| crystal | symmetry | system | method | remark | result |
|---|---|---|---|---|---|
| alpha-aluminum oxide | R-3c | nearest-neighbor H_i–N_O pair, charge +1, spin 1/2, about C1 symmetry, nucleus: O with 4 Al at 1.87 to 1.99 Å, 2.55 Å from the atom with the most spin | r²SCAN on HSE06 geometries | - | ¹⁷O quadrupole coupling constant 2.61 MHz; Voronoi spin population of the atom 0.086 electrons |
| monoclinic HfO2 | P21/c | interstitial Co, charge +3, spin 1, about Ci symmetry, nucleus: O with 4 Hf at 2.15 to 2.27 Å, 2.58 Å from the atom with the most spin, mean of 2 alike | DD-PBE0 on HSE06 geometries | the sign means little, as η is near 1 | ¹⁷O quadrupole coupling constant 1.55 MHz |
| rutile (titanium dioxide) | - | nearest-neighbor Va_O–Al_Ti pair, charge +2, spin 1/2, about C1 symmetry, nucleus: O with 2 Ti at 1.89 to 2.07 Å and 1 Al at 1.90 Å, 2.57 Å from the atom with the most spin | r²SCAN on HSE06 geometries | - | ¹⁷O quadrupole coupling constant -1.88 MHz; Voronoi spin population of the atom 0.050 electrons |
| alpha-quartz silica | - | nearest-neighbor Va_O–Ge_Si pair, charge +1, spin 1/2, about C1 symmetry, nucleus: O with 1 Si at 1.61 Å and 1 Ge at 1.75 Å, 1.75 Å from the atom with the most spin, the 3rd highest in isotropic coupling's size of 3 such | r²SCAN on HSE06 geometries | this charge is never the stable one | ¹⁷O quadrupole coupling constant -5.83 MHz; Voronoi spin population of the atom 0.125 electrons |
| InGaZnO4 (IGZO) | P2/m | Sb_Ga, Ga and Zn ordered in rows, charge +1, spin 1/2, about Cs symmetry, nucleus: O with 1 Sb at 2.02 Å and 3 In at 2.25 to 2.27 Å, 2.02 Å from the atom with the most spin | r²SCAN on HSE06 geometries | this charge is never the stable one | ¹⁷O quadrupole coupling constant -3.45 MHz; Voronoi spin population of the atom 0.090 electrons |
| monoclinic zirconium dioxide | - | As_O, charge +2, spin 1/2, on the O site with 3 Zr at a mean 2.09 Å, about C1 symmetry, nucleus: O with 4 Zr at 2.14 to 2.31 Å, 2.81 Å from the atom with the most spin | r²SCAN on HSE06 geometries | this charge is never the stable one | ¹⁷O quadrupole coupling constant 0.63 MHz; Voronoi spin population of the atom 0.046 electrons |
| wurtzite zinc oxide | - | Cu_Zn, charge +1, spin 1, about C1 symmetry, nucleus: O with 1 Cu at 1.91 Å and 3 Zn at 1.99 to 2.02 Å, 1.91 Å from the atom with the most spin | DD-PBE0 on HSE06 geometries | the sign means little, as η is near 1 | ¹⁷O quadrupole coupling constant -1.19 MHz |
| β-gallium(III) oxide | - | Zn_Ga, charge +1, spin 1, on the Ga site with 4 O at a mean 1.84 Å, about Cs symmetry, nucleus: O with 2 Ga at 1.91 to 2.04 Å and 1 Zn at 2.01 Å, with the most spin, mean of 2 alike | r²SCAN on HSE06 geometries | - | ¹⁷O quadrupole coupling constant -7.56 MHz; Voronoi spin population of the atom 0.624 electrons |
| A-lanthana | - | F_O, charge 0, spin 1/2, on the O site with 6 La at a mean 2.73 Å, about C3v symmetry, nucleus: O with 4 La at 2.33 to 2.46 Å, 2.46 Å from the atom with the most spin, mean of 3 alike | DD-PBE0 on HSE06 geometries | this charge is never the stable one; the defect's images may have set the spin's place; the sign means little, as η is near 1 | ¹⁷O quadrupole coupling constant 1.05 MHz |